First-principles data

breaking of the Si-N bond of the SiN_x model cluster Si(OH)₃-NHSiH₃ by the H₃PO₄/H₃O⁺ pair in water, microsolvated by 3 additional H2O, c(preassociated etchant) = 1 mol/L, associative path by ωB97M-V/SMD//B3LYP-D4 (remark: this method missed its lab check; ωB97M-V's Si-N barriers are far below those from measured etch rates) → gas-phase electronic part of the Gibbs energy barrier at 25 °C -44.9 kJ/mol, continuum solvation part of the Gibbs energy barrier at 25 °C 0.4 kJ/mol, zero-point part of the Gibbs energy barrier at 25 °C 23.6 kJ/mol, thermal enthalpy part of the Gibbs energy barrier at 25 °C -4.8 kJ/mol
B–O bond cleavage in B(OH)₂-OSi(OH)₃ (a borosilicate glass cluster model) by OH⁻ in aqueous solution, etchant 1 mol dm⁻³, 1 additional explicit solvent water, associative mechanism by ωB97M-V/SMD//B3LYP-D4 (remark: this method missed its lab check; with so few waters the barrier may be far off) → gas-phase electronic part of the Gibbs energy barrier at 25 °C 59.6 kJ/mol, continuum solvation part of the Gibbs energy barrier at 25 °C -7.5 kJ/mol, zero-point part of the Gibbs energy barrier at 25 °C -2.9 kJ/mol, thermal enthalpy part of the Gibbs energy barrier at 25 °C 0.7 kJ/mol, entropic (-TΔS) part of the Gibbs energy barrier at 25 °C -2.2 kJ/mol